Computed values

crystal & space group & system & theory & remark & result \\
\hline
the gas-phase dissociative ionization e⁻ + VO2 → VO⁺ + O + 2 e⁻ & - & - & r²SCAN-D4//ωB97X-D3(BJ) & not checked against measurements & 0 K thermochemical threshold energy 13.41 eV \\
CH2 adsorbed on Rh(111) precovered with 7.9 CH3 per nm² & - & 1.01 nm² cell & optB88-vdW//rev-vdW-DF2 & the same calculation in rev-vdW-DF2 missed its lab check on clean surfaces; the layer rearranges into a higher form than its reference, and a lower one may exist; the search may have missed a lower arrangement of the layer & E$_f$ (vs. CH$_4$(g), H$_2$(g)) 1.53 eV; adsorption energy relative to that on the clean surface (positive = destabilized) 0.78 eV \\
amorphous Al$_2$O$_3$ surface with F at an areal density of 7.2 atoms/nm² & - & Cl atom (bonded to Al, and to Al of the surface) of intact adsorbed AlMe2Cl, surface coverage 0.90 nm⁻² & PBEsol ΔSCF on r²SCAN+rVV10 geometries & not checked against measurements; one small patch, and a learned potential made the glass; the surface is metastable, as it has a lower form; a bond of the surface opens & core-level Cl 2p3/2 binding-energy shift (relative to Cl bonded to Al in gaseous AlMe2Cl) 0.43 eV \\
sublimation Zn2(C6H12NS2)4(s) → Zn2(C6H12NS2)4(g) (C6H12NS2 has SMILES CCN(C(=S)[S-])C(C)C) & - & molecular crystal, SG P21/c, 2 f.u./primitive cell & PBE0-D4//rev-vdW-DF2 & the same calculation in rev-vdW-DF2 missed its lab check on differences between like compounds & E$_{sub}$ (no ZPE or thermal corrections) 223.4 kJ/mol; solid-to-gas enthalpy change at 298 K 221.7 kJ/mol; change in D4 dispersion energy on sublimation (static, gas minus crystal) 229.5 kJ/mol \\
clean (110) surface of molybdenum & - & W atom (in Cl3W; bonded to 3 Cl, and to 3 Mo of the surface) of the adsorbed product of the step WCl4* → WCl3* + Cl* (earlier: WCl5 dissociates at its bond to Cl), surface coverage 0.89 nm⁻² & RPBE ΔSCF on r²SCAN+rVV10 geometries & its lab check passed, but had no case like this; its calibration, in a metal, may not carry over; the product may have lower forms; less sure for a transition metal in a compound & binding energy of the W 4f7/2 photoemission line (zero at the Fermi level, calibrated using one measured line) 31.22 eV \\
an O vacancy in a stack of monoclinic HfO2(010) between W(110) electrodes & - & 6.3 Å from the electrode's outer plane at interface 1, in the monoclinic HfO2, at a site bonded to 3 Hf, 9.4×10¹³ per cm² & HSE06 & one site in one model & formal charge state of the defect at the electrode's E$_F$ 1 e; number of electrons donated to the metal gate by the defect, Bader partitioning 0.26; shortest Hf–Hf interatomic distance across the vacancy 3.44 Å \\
amorphous Si3N4 with 4.3 NH2 and 4.3 NH per nm² & - & reaction N-H* + HfCl4 → N-HfCl3* + HCl, 1.16 nm² cell, gas at 10 Pa & transition-state theory on HSE06-D3(BJ)//r²SCAN+rVV10 & r2SCAN+rVV10 missed its lab check on sticking probabilities; its edge-sharing tetrahedra may be unusually reactive; one patch of a glass that a learned potential made; the slab has a lower form & Arrhenius activation energy of the reaction from the adsorbed state at 250 °C 0.72 eV; log10 of the rate constant from the adsorbed state in s⁻¹ at 250 °C 5.1; log10 of the backward rate constant (s⁻¹) at 250 °C 12.4; log10 of the probability of reaction per gas-surface collision at 250 °C 0.0 \\
a-SiO$_2$ surface terminated by 4.1 Si-CH$_3$ nm⁻² & - & reaction HfCl4 → HfCl3* + Cl*, A = 1.45 nm² per cell & r²SCAN+rVV10 & may include the release of crowding strain; one patch of a glass that a learned potential made; the slab may have a lower form & bond distance of the new Cl-Si bond in the final state 2.05 Å \\
O atom loss from gaseous SO$_2$Br to form SOBr & - & - & ωB97M-V//ωB97X-D3(BJ) & not checked against measurements & bond cleavage energy at 0 K 3.69 eV \\
α-gallium(III) nitride & - & fluorine replacing nitrogen, total magnetic moment 0 μB for q = +2 and 1 μB for q = +1 & HSE06 & one charge is never the lowest (negative U); one vibration describes it poorly; from an extrapolated curve; such barriers missed their lab check, and real ones can be far lower & classical electron capture barrier at charge +2 from the configuration coordinate diagram 0.09 eV; Marcus-theory energy barrier to electron capture, initial charge +2 0.12 eV; hole capture barrier from Marcus theory (initial charge state +1) 0.87 eV \\
CuAl2 & I4/mcm & Li migration by the vacancy mechanism, on Al's site, paired with a vacancy of Al & PBEsol on r²SCAN geometries & not checked against measurements & solute–vacancy binding energy (positive = attractive) 0.52 eV \\
the reaction Ir(CH2CHCH2)2* + H* → Ir(CH2CHCH2)* + CH3CHCH2* on Al/Ir-terminated IrAl(110) & - & - & rev-vdW-DF2 & the path may not begin at the reactant's pose & Ir-C bond length in the transition state (breaking bond) 2.41 Å; d$_{TS}$(C-H), forming bond 1.39 Å; modulus of the imaginary harmonic frequency of the transition structure on a rigid slab 763 cm⁻¹; net adsorbate charge at the transition state from Bader analysis -0.83 e; ZPE correction to the forward barrier 0.02 eV \\